compound & symmetry & theory & reflectance (450 nm) [%] & reflectance (550 nm) [%] & reflectance (633 nm) [%] & reflectance (650 nm) [%] \\
\hline
Ga5 Rh1 Ru4 & P4/mmm, No. 123 & r²SCAN & 43 & 37 & 32 & 34 \\
Ga4 Pd1 Y2 Zn3 & P-4m2, No. 115 & r²SCAN & 54 & 57 & 58 & 58 \\
Cu1 Na1 Sc1 Te3 & P2_1/m, No. 11 & r2SCAN+rVV10 & 26 & 27 & 32 & 31 \\
Pt3 Rh3 Sn2 & Pmmm, No. 47 & r²SCAN & 60 & 64 & 64 & 65 \\
Ge1 S3 Si2 Y6 & C2/m, No. 12 & r²SCAN & 33 & 35 & 37 & 38 \\
Ti2Zn2C & R-3m & r²SCAN & 53 & 62 & 64 & 65 \\
Ag1 Sr2 Zn3 & Imm2, No. 44 & r²SCAN & 69 & 67 & 66 & 66 \\
Sr2AuGa3 & P-6m2 & r²SCAN & 52 & 57 & 50 & 47 \\
Au1 Nb1 Ru1 & Cmcm, No. 63 & r²SCAN & 60 & 60 & 61 & 61 \\
Pd1 Sc1 Y1 Zn1 & P4mm, No. 99 & r²SCAN & 37 & 46 & 56 & 58 \\
Cu4 Mn1 Sc1 & F-43m, No. 216 & r²SCAN & 51 & 53 & 58 & 58 \\
Mg4Ag3Ga4 & C2/m & r²SCAN & 75 & 75 & 75 & 75 \\
La3NiCu3 & Imm2 & r²SCAN & 51 & 58 & 61 & 62 \\
Ag2 Ba3 Zn2 & Immm, No. 71 & r²SCAN & 56 & 66 & 65 & 67 \\
Ca2 In1 Ir4 Sn3 & P-4m2, No. 115 & r²SCAN & 50 & 57 & 57 & 58 \\
ordered BaCu2Sb1.5As0.5 & P-4m2, No. 115 & r²SCAN & 46 & 35 & 30 & 30 \\
SrHg3 & P63/mmc & r²SCAN & 58 & 46 & 56 & 57 \\
alpha-Sn & Fd-3m, No. 227 & r²SCAN & 46 & 42 & 43 & 43 \\
Ag1 N1 Rh1 Sr2 & P4/mmm, No. 123 & r²SCAN & 50 & 52 & 55 & 55 \\
Mg23 Rh1 Y6 & Fm-3m, No. 225 & r²SCAN & 69 & 70 & 69 & 68 \\
Ba1 Pt2 Sn2 & P2_1/m, No. 11 & r²SCAN & 43 & 62 & 65 & 66 \\
Bi2 F11 Y1 & Ibam, No. 72 & r²SCAN & 5 & 4 & 3 & 5 \\
Au3 Ca1 Ge1 & I4mm, No. 107 & r²SCAN & 60 & 62 & 60 & 59 \\
C2 Co1 Lu1 & Amm2, No. 38 & r²SCAN & 38 & 35 & 39 & 38 \\